First-principles data

Calculations on a P-on-Te substitution in monoclinic AlCu₂TeSe₂ (space group Cm) (on 1 of 6 sublattice sites) with DFT-PBEsol yield a density of states within about 0.4 eV of the Fermi energy of 0.535 states/eV per atom. Calculations on a Sn-on-Nb substitution (site 5 of 5) in rhombohedral Co₇Nb₅Ta (space group R3m) (20% Sn doping) with HSE03 (remark: doubtful: the cell isn't fully relaxed) yield a density of states within about 0.4 eV of the Fermi energy of 0.630 states/eV per atom, a spin polarization near EF of -5.84 %, a total spin moment ms of the cell of 14.57 μB and a maximum site-projected spin moment of 2.126 μB. With DFT-HSE06, we obtain for a Br-on-N substitution (site 2 of 2) in rhombohedral Al₈C₃N₄ (space group R3̄m) (8.33% Br doping) a density of states within about 0.4 eV of the Fermi energy of 0.026 states/eV per atom. With BEEF-vdW, we obtain for Sc substituting for Lu in LuPdSn (space group P31m) (1 in 9) a density of states within about 0.4 eV of the Fermi energy of 0.414 states/eV per atom. With DFT-HSE06, we obtain for ZrNb2MoS8 (space group P3m1) a density of states within about 0.4 eV of the Fermi energy of 0.198 states/eV per atom, a spin polarization near EF of -46.78 % and a maximum site-projected spin moment of 0.586 μB. With DFT-PBEsol, we obtain for monoclinic PtPd₇Ge₄Si₄ (space group Cm) (short dopant–dopant distance) a density of states within about 0.4 eV of the Fermi energy of 0.265 states/eV per atom and a pair binding energy (negative = bound) of -0.063 eV. Calculations on orthorhombic Nb₂LiO₄ (space group Pnnm) with DFT-r2SCAN yield a density of states within about 0.4 eV of the Fermi energy of 0.492 states/eV per atom. With HSE03, we obtain for a neutral I-site vacancy (site 3 of 3) in triclinic CuI₃ (space group P1̄) (supercell of 32 atoms) a density of states within about 0.4 eV of the Fermi energy of 0.495 states/eV per atom. Calculations on P substituting for Si (site 3 of 5) in Sn8Ge3Si5 (space group Pm) (1 in 10) with DFT-PBEsol yield a density of states within about 0.4 eV of the Fermi energy of 0.177 states/eV per atom. With DFT-r2SCAN, we obtain for a neutral Si-on-In antisite defect in tetragonal InRh₂Si (space group P4/mmm) (supercell of 32 atoms) a density of states within about 0.4 eV of the Fermi energy of 0.339 states/eV per atom. With DFT-HSE06, we obtain for a Sr-on-Ca substitution in rhombohedral ZnPd₃Ca₂ (space group R3̄m) (on 1 of 8 sublattice sites) a density of states within about 0.4 eV of the Fermi energy of 0.272 states/eV per atom. Calculations on B substituting for C in V4ZnGeC2 (space group P-6m2) (1 in 8) with DFT-PBEsol yield a density of states within about 0.4 eV of the Fermi energy of 0.639 states/eV per atom. Calculations on a Pt-on-Co substitution in cubic AuCo₄Zr (space group F4̄3m) (on 1 of 16 sublattice sites) with DFT-PBEsol yield a density of states within about 0.4 eV of the Fermi energy of 1.238 states/eV per atom, a spin polarization near EF of -63.45 %, a total spin moment ms of the cell of 18.08 μB and a maximum site-projected spin moment of 1.367 μB. Calculations on neutral interstitial Ni in trigonal In₃Ag₃Ni₄ (space group P3̄m1) (supercell of 30 atoms) with HSE12s yield a density of states within about 0.4 eV of the Fermi energy of 0.364 states/eV per atom. Calculations on a neutral W-site vacancy (next to 4 Mo and 4 W) in orthorhombic MoW₂ (space group Cmmm) (supercell of 24 atoms) with rev-vdW-DF2 yield a density of states within about 0.4 eV of the Fermi energy of 0.612 states/eV per atom. Calculations on a Nb-on-Ta substitution (site 3 of 3) in rhombohedral VTa₆C₇ (space group R3̄m) (16.7% Nb doping) with BEEF-vdW yield a density of states within about 0.4 eV of the Fermi energy of 0.377 states/eV per atom.